Calculated properties

[PET-OMAD-S (machine-learned potential)] Ca2Rh3Zn in R-3m, No. 166, neutral antisite zinc on the rhodium sublattice, supercell size: 24 atoms, reference: pure elements: formation energy E_f = -0.33 eV